Simulation summary

r2SCAN+rVV10 gives the band of the antisymmetric deformation of CH3 bonded to Si (mixed with the umbrella of CH3 bonded to N; antisymmetric deformation of CH3 bonded to N; 5 modes per cell) at the reacting site after the step SiMe2(NMe2)2 → SiMe2(NMe2)* + NMe2* on bare α-Al2O3(0001) (1.4 nm² cell) (remark: such values missed their lab check in r2SCAN+rVV10; other bonds also changed, which the equation doesn't show; the product may have lower forms) a harmonic wavenumber of the band's lowest mode of 1424 cm-1 and a harmonic wavenumber of the band's highest mode of 1458 cm-1.
r2SCAN+rVV10 gives the band of the antisymmetric C-H stretch of CH3 bonded to Si (6 modes per cell) at the reacting site before the step O-SiMe3* + Sn(NMe2)4 → O-Sn(NMe2)3* + SiMe3(NMe2) (earlier: SiMe3(NMe2) binds at O-H and loses NMe2 as HNMe2) on α-cristobalite SiO2(101) with 4.9 single silanols per nm² (1.6 nm² cell) (remark: such values missed their lab check in r2SCAN+rVV10) a harmonic wavenumber of the band's lowest mode of 3089 cm-1, a harmonic wavenumber of the band's highest mode of 3098 cm-1, a harmonic wavenumber (as seen by a field normal to the surface) of 3097 cm-1 and a harmonic wavenumber (as seen by a field parallel to the surface) of 3091 cm-1.
r2SCAN+rVV10 predicts that the band of the bend of OH bonded to three La (the 3rd highest in wavenumber of 3 such; 2 modes per cell) at the reacting site after the step O-HfCl3* + H2O → O-HfCl2(OH)* + HCl (earlier: HfCl4 binds at O-H and loses Cl as HCl) on hydroxylated hexagonal La2O3(0001), with 10.0 OH per nm² (1.2 nm² cell) (remark: such values missed their lab check in r2SCAN+rVV10; one of several forms of this termination; the product may have lower forms; less sure, as it couples to atoms that were held) has a harmonic wavenumber of the band's lowest mode of 574 cm-1, a harmonic wavenumber of the band's highest mode of 596 cm-1, a harmonic wavenumber (as seen by a field normal to the surface) of 595 cm-1 and a harmonic wavenumber (as seen by a field parallel to the surface) of 581 cm-1.
r2SCAN+rVV10 predicts that the band of the rock of SiH3 bonded to Si (2 modes per cell) at the reacting site after the step Si2H6(g) → Si2H5* + H* (at the two atoms of one dimer (bare Si and bare Si)) on adsorbate-free Si0.5Ge0.5(001)-2×1 (slab model with a cell area of 2.5 nm²) (remark: the product may have lower forms) has a harmonic wavenumber of the band's lowest mode of 498 cm-1, a harmonic wavenumber of the band's highest mode of 518 cm-1, a harmonic wavenumber (as seen by a field normal to the surface) of 498 cm-1 and a harmonic wavenumber (as seen by a field parallel to the surface) of 518 cm-1.
r2SCAN+rVV10 gives the band of the antisymmetric Pt-C stretch of CH3 bonded to Pt (2 modes per cell) at the reacting site after the step Pt(MeCp)Me3 → C9H15Pt* + H* (Pt(MeCp)Me3 dissociates at a C-H bond of the ring's methyl) on clean Ir(111) surface (slab model with a cell area of 1.0 nm²) (remark: such values missed their lab check in r2SCAN+rVV10; the product may have lower forms) a harmonic wavenumber of the band's lowest mode of 554 cm-1 and a harmonic wavenumber of the band's highest mode of 563 cm-1.
r2SCAN+rVV10 predicts that the band of the Si-H stretch of SiH bonded to three Si (the 2nd highest in wavenumber of 3 such; 2 modes per cell) at the reacting site after the step Si-H* + Ir(acac)3 → Si-Ir(acac)2* + Hacac on Si(100)-(2×1):H with one H bonded to each Si of every dimer (slab model with a cell area of 1.2 nm²) (remark: the product may have lower forms) has a harmonic wavenumber of the band's lowest mode of 2204 cm-1 and a harmonic wavenumber of the band's highest mode of 2219 cm-1.
r2SCAN+rVV10 predicts that the band of the antisymmetric deformation of CH3 bonded to C (4 modes per cell) at the reacting site after the step Ru(dmbd)(CO)3 → Ru(dmbd)(CO)2* + CO* (dmbd = 2,3-dimethylbutadiene) on bare Mo(110) (1.1 nm² cell) (remark: such values missed their lab check in r2SCAN+rVV10; the product may have lower forms) has a harmonic wavenumber of the band's lowest mode of 1451 cm-1 and a harmonic wavenumber of the band's highest mode of 1488 cm-1.
r2SCAN+rVV10 gives the band of the symmetric N-C stretch of CH3 bonded to N (4 modes per cell) at the reacting site after the step Hf(NMe2)4 → Hf(NMe2)3* + NMe2* on clean Al(111) surface (slab model with a cell area of 1.1 nm²) (remark: such values missed their lab check in r2SCAN+rVV10; the product may have lower forms) a harmonic wavenumber of the band's lowest mode of 905 cm-1 and a harmonic wavenumber of the band's highest mode of 982 cm-1.
r2SCAN+rVV10 gives the band of the rock of CH3 bonded to N (mixed with the antisymmetric deformation of CH3 bonded to N; the highest in wavenumber of 3 such; 4 modes per cell) at the reacting site after the step Hf(NMe2)4 → Hf(NMe2)3* + NMe2* on GaN(10-10) (bare) (slab model with a cell area of 1.0 nm²) (remark: the product may have lower forms) a harmonic wavenumber of the band's lowest mode of 1229 cm-1, a harmonic wavenumber of the band's highest mode of 1272 cm-1, a harmonic wavenumber (as seen by a field normal to the surface) of 1267 cm-1 and a harmonic wavenumber (as seen by a field parallel to the surface) of 1243 cm-1.
r2SCAN+rVV10 gives the band of the bend of OH bonded to Ga and W (the highest in wavenumber of 3 such; 2 modes per cell) at the reacting site after the step O-WF5* + H2O → O-WF4(OH)* + HF (earlier: WF6 binds at O-H and loses F as HF) on amorphous InGaZnO4 with 6.9 OH/nm² (slab model with a cell area of 1.2 nm²) (remark: such values missed their lab check in r2SCAN+rVV10; one small patch, and a learned potential made the glass; the product may have lower forms) a harmonic wavenumber of the band's lowest mode of 930 cm-1 and a harmonic wavenumber of the band's highest mode of 959 cm-1.
r2SCAN+rVV10 predicts that the band of the bend of CH bonded to two C and Ru (the 6th highest in wavenumber of 7 such; 4 modes per cell) at the reacting site after the step RuCp2 → Ru(C5H5)* + C5H5* on Ru(0001) with hcp-site O at one-quarter-monolayer coverage in a (2×2) arrangement (slab model with a cell area of 1.0 nm²) (remark: such values missed their lab check in r2SCAN+rVV10; the product may have lower forms) has a harmonic wavenumber of the band's lowest mode of 887 cm-1 and a harmonic wavenumber of the band's highest mode of 903 cm-1.
r2SCAN+rVV10 predicts that the band of the Ge-O stretch of OH bonded to Ge (2 modes per cell) at the reacting site after the step O-H* + Hf(NEtMe)4 → O-Hf(NEtMe)3* + HNEtMe on germanium (100)-(2×1) surface with one OH group and one hydrogen atom per dimer and the groups lined up on one side of the row (slab model with a cell area of 1.3 nm²) (remark: the product may have lower forms) has a harmonic wavenumber of the band's lowest mode of 658 cm-1 and a harmonic wavenumber of the band's highest mode of 665 cm-1.